| Compound | System | Functional | Remark | Result |
|---|---|---|---|---|
| reaction HI* → H* + I* on Ru(0001) precovered with 1.9 chd per nm² | 1.59 nm² cell, chd: 1,3-cyclohexadiene | RPBE//rev-vdW-DF2 | not checked against measurements | reaction energy (each species adsorbed separately) -2.33 eV |
| non-crystalline HfSiO4 | reaction Si-O + H2S → Si-SH + H-O of one molecule with one Si-O bond, single typical site: bond length 1.62 Å, Si under attack with 4 O neighbors, departing O with 2 Si neighbors and a bond angle of 138° | r²SCAN+rVV10 | this method missed its lab check on reaction energies; a learned potential made the glass; other bonds change too; the search is unsure in glasses with a metal | reaction energy (from the free gas and the empty glass, negative if favourable) 0.82 eV |
| fluorinated Y2O3(111) surface of the bixbyite phase at a F coverage of 9.3 nm⁻² | etch step HBr(g) → Br (on 1 Y) + H (on 1 O) (HBr splitting its H-Br bond, starting over Y and O), A = 1.94 nm² per surface cell | HSE06-D3(BJ)//r²SCAN+rVV10 | not checked against measurements; the surface has many forms, and lower ones may exist | reaction energy (from the separated reactants to the product) -1.86 eV |
| the reaction Al(hfac)(CH3)2* → Al(CH3)2* + hfac* on Rh(100) | hfac: hexafluoroacetylacetonate | r²SCAN+rVV10//rev-vdW-DF2 | this method puts whole depositions too far uphill | reaction energy (each species adsorbed separately) 0.74 eV |
| (001) SnF4 | ligand transfer F* + TiCl4 → Cl* + TiFCl3, which hands Cl to a top Sn atom (originally bonded to 6 F; already with 2 Cl in place of as many F), A = 1.65 nm² per surface cell | rev-vdW-DF2//r²SCAN+rVV10 | not checked against measurements; a state may be metastable | reaction energy (from the separated reactants to the separated products, in the surface's lowest form found) -0.07 eV |
| CH3NH2* → CH3NH* + H* on Al/Cu-terminated θ-CuAl2(101) | - | RPBE//rev-vdW-DF2 | not checked against measurements | reaction energy (each species adsorbed separately) -0.14 eV |
| C2H6* → 2 CH3* on Si-terminated Mo5Si3(110) | - | rev-vdW-DF2 | not checked against measurements | reaction energy (each species adsorbed separately) -0.27 eV |
| the reaction N2H4* → NH2NH* + H* on Ir(111) precovered with 7.8 Cl per nm² | 1.03 nm² cell | RPBE//rev-vdW-DF2 | not checked against measurements; the layer rearranges into a higher form than its reference, and a lower one may exist; the search may have missed a lower arrangement of the layer | reaction energy (each species adsorbed separately) 0.86 eV |
| reaction Ti(CH3CH(CH2)O)* → Ti* + CH3CH(CH2)O* on Si/Ti-terminated C54-TiSi2(131) (axes a < b < c) | - | rev-vdW-DF2 | this method puts whole depositions too far uphill | reaction energy (each species adsorbed separately) 0.40 eV |
| the reaction Al(C2H5)2(acac)* → Al(C2H5)2* + acac* on Al-terminated Ni2Al3(10-11) | acac: acetylacetonate | optB88-vdW//rev-vdW-DF2 | this method puts whole depositions too far uphill | reaction energy (each species adsorbed separately) 0.52 eV |
| reaction ZrCpCl3* + SiI3* → ZrCpCl2* + SiClI3* on Si-terminated ZrSi2(021) (axes c < a < b) | - | r²SCAN+rVV10//rev-vdW-DF2 | this method puts whole depositions too far uphill | reaction energy (each species adsorbed separately) 0.74 eV |
| dissociation of adsorbed PH2 into adsorbed PH and H on Pt(111) | - | r²SCAN+rVV10//rev-vdW-DF2 | not checked against measurements | reaction energy (each species adsorbed separately) -0.90 eV |
| Si(110), with one H on each top Si atom | etch step (*Si)(*SiH)2Si• + ClF3(g) → (*Si)(*SiH)2SiF + ClF2(g) (the dangling bond taking F from ClF3), 1.25 nm² cell | HSE06-D3(BJ)//r²SCAN+rVV10 | not checked against measurements; a structure isn't fully relaxed; other bonds change too | reaction energy (from the separated reactants to the separated products) -3.63 eV; desorption energy of the gaseous product 2.67 eV |
| the reaction HCHO* → HCO* + H* on Mo(110) precovered with 2.3 acac per nm² | 1.75 nm² cell, acac: acetylacetonate | r²SCAN+rVV10//rev-vdW-DF2 | not checked against measurements; the layer rearranges into a higher form than its reference, and a lower one may exist; the layer has a lower arrangement that the search missed | reaction energy (each species adsorbed separately) -0.33 eV |
| (2×1) Si0.5Ge0.5(100) with one hydrogen atom chemisorbed on each atom of the surface dimers | etch step (*Ge)2(*SiH)Ge• + Cl2(g) → (*Ge)2(*SiH)GeCl + Cl(g) (the dangling bond taking Cl from Cl2), 1.22 nm² slab model | HSE06-D3(BJ)//r²SCAN+rVV10 | not checked against measurements; one random arrangement of the alloy; other bonds change too; without the halogen atom's spin-orbit coupling | reaction energy (from the separated reactants to the separated products) -1.20 eV; reaction energy (from the separated reactants to the adsorbed products, before desorption) -2.80 eV |
| reaction cyclo[C(CH2CH3)(SiI3)CHCHCHCH]* → cyclo[C(CH2CH3)(SiI2)CHCHCHCH]* + I* on Ni/Si-terminated NiSi(010) (axes b < a < c) | - | RPBE//rev-vdW-DF2 | not checked against measurements; may include a sideways shift of the top layer, which this method favours | reaction energy (each species adsorbed separately) -1.33 eV |
| SiH2I2* → SiHI2* + H* on Si-terminated RhSi(011) (MnP type, b < a < c) with 8.8 Cl nm⁻² preadsorbed | lateral cell area: 1.58 nm² | rev-vdW-DF2 | not checked against measurements | reaction energy (each species adsorbed separately) -0.91 eV |
| reaction Zr(C2H5)CpCl2* → ZrCpCl2* + C2H5* on Al-terminated D023-ZrAl3(110) | - | rev-vdW-DF2 | this method puts whole depositions too far uphill; a bond is so stretched that an adsorbate may be little more than its pieces | reaction energy (each species adsorbed separately) -0.53 eV |
| elementary step Al(CH3)3* → Al(CH3)2* + CH3* on Al3Sc(111) (Al/Sc termination) precovered with 4.3 N(CH3)2 per nm² | lateral cell area: 1.16 nm² | RPBE//rev-vdW-DF2 | this method puts whole depositions too far uphill; the surface itself rearranges | reaction energy (each species adsorbed separately) 0.17 eV |
| splitting of surface-bound Ta(CH3)Cl2 into surface-bound TaCl2 and CH3 on the nitrogen-terminated (10-11) face of the epsilon phase of TaN | - | r²SCAN+rVV10//rev-vdW-DF2 | this method puts whole depositions too far uphill | reaction energy (each species adsorbed separately) -0.17 eV |
| monoclinic-phase WO3(001) with no adsorbates | reaction H2 → H* + H* (dissociative adsorption), lateral cell area of 1.08 nm² | HSE06-D3(BJ)//r²SCAN+rVV10 | not checked against measurements; charge probably enters the slab's conduction band, so it's sensitive to the k-mesh and method; its electronic state is in doubt | reaction energy (from the separated reactants to the product, at the best site found) -0.44 eV |
| Si40O40N18C10H14 model of amorphous SiOCN with 11 at.% hydrogen | reaction Si-O + H2S → Si-SH + H-O of one molecule with one Si-O bond, at one 1.68 Å bond picked for a low product, with the attacked Si bonded to 2 O, 1 N and 1 C, and the leaving O to 2 Si at an angle of 153° to the bond | r²SCAN on r²SCAN+rVV10 geometries | the same calculation in r2SCAN+rVV10 missed its lab check on reaction energies; the glass is a bond-switching model | reaction energy (from the free gas and the empty glass, negative if favourable) 0.11 eV |
| non-crystalline As2Se3 | reaction As-Se + H2 → As-H + H-Se of one molecule with one As-Se bond, minimum encountered when sampling such bonds | r²SCAN+rVV10 | this method missed its lab check on reaction energies; a learned potential made the glass | reaction energy (from the free gas and the empty glass, negative if favourable) 0.13 eV |
| the reaction Al(C2H5)2* + CuCl* → Al(C2H5)2Cl* + Cu* on Al/Cu-terminated η2-CuAl(001) (axes b < c < a) | - | r²SCAN+rVV10//rev-vdW-DF2 | this method puts whole depositions too far uphill | reaction energy (each species adsorbed separately) 0.15 eV |
| reaction Ti(CH3CH(CH3)O)2* + H* → Ti(CH3CH(CH3)O)* + CH3CH(CH3)OH* on Si/Ti-terminated Ti5Si3(0001) | - | r²SCAN+rVV10//rev-vdW-DF2 | this method puts whole depositions too far uphill; run without spin, with rev-vdW-DF2's change with spin added; the program warned about an electronic state | reaction energy (each species adsorbed separately) 2.57 eV |
| SiI2OCH3* → CH3O* + SiI2* on the Si-terminated HfSi(210) surface (b < c < a) | - | RPBE//rev-vdW-DF2 | not checked against measurements | reaction energy (each species adsorbed separately) -0.25 eV |
| reaction Hf(N(CH3)2)3(NH3)(Cp)* → Hf(HN(CH3)2)(N(CH3)2)2(NH2)(Cp)* on Hf/N-terminated HfN(100) | - | r²SCAN+rVV10//rev-vdW-DF2 | this method puts whole depositions too far uphill | reaction energy (each species adsorbed separately) -0.89 eV |
| diamond(100)-(2×1), with one H on each dimer atom | etch step (*C)2(*CH)CH + Cl2(g) → (*C)2CHCl + *CHCl (Cl2 breaking the C-C dimer bond), 1.01 nm² cell | r²SCAN+rVV10 | not checked against measurements | reaction energy (from the separated reactants to the product) 1.75 eV; reaction energy (from the separated reactants to the product, at the best site found) 1.02 eV |
| Ge(111), with one H on each top Ge atom | etch step (*Ge)GeCl3 → *GeCl + GeCl2(g) (GeCl2 leaving; once the site has reacted with 2 HCl), 1.25 nm² cell | RPBE//r²SCAN+rVV10 | r2SCAN+rVV10 missed its lab check on desorption; may include the relief of strain in an etched pit | reaction energy (to the separated products) -0.09 eV |
| the reaction CH3CHCHC* → CH3CCHC* + H* on Co/Si-terminated CoSi2(110) | - | rev-vdW-DF2 | not checked against measurements | reaction energy (each species adsorbed separately) 0.06 eV |
| the reaction W(CH3)6* + H* → W(CH3)5* + CH4* on W(110) | - | optB88-vdW//rev-vdW-DF2 | this method puts whole depositions too far uphill | reaction energy (each species adsorbed separately) -3.08 eV |
| Al(N(CH3)3)* → Al* + N(CH3)3* on Al/Ru-terminated RuAl(110) | - | rev-vdW-DF2 | this method puts whole depositions too far uphill | reaction energy (each species adsorbed separately) 0.15 eV |